SOGGA run on Ti2Ni3Cu3 (R32), (10-10) surface, 3.9 Å film finished: calculated band gap = 0.00 eV
rev-vdW-DF2 run on RuWV (P4/nmm) finished: density of states within about 0.2 eV of the Fermi level = 0.731 states/eV per atom
PBEsol run on GaAgMg2Se3S (Cm) finished: mean electron effective mass = 0.15 m_e
HISS run on GaIn2PSb2 (I-4m2), (100) slab, 6.6 Å thick layer finished: calculated band gap = 0.70 eV